Simulation summary

MS-PBEl run on HfNb2Cu (P4/mmm, no. 123), using the HfZr2Cu cell parameters finished: density of states within about 0.2 eV of the Fermi level = 1.100 states/eV per atom, mean Fermi velocity = 3.001 10⁵ m/s
PBEsol run on Ti2TaSe2Te4 (P3m1, no. 156) finished: density of states within about 0.2 eV of the Fermi level = 0.786 states/eV per atom
mBEEF run on Co3Ir2Si5 (P4/mmm, no. 123) finished: density of states within about 0.2 eV of the Fermi level = 0.293 states/eV per atom, spin polarisation near the Fermi level = -7.72 %, largest spin moment on one atom = 0.884 μB
r2SCAN run on Hf4SnBN4 (I4/m, no. 87) finished: density of states within about 0.2 eV of the Fermi level = 0.257 states/eV per atom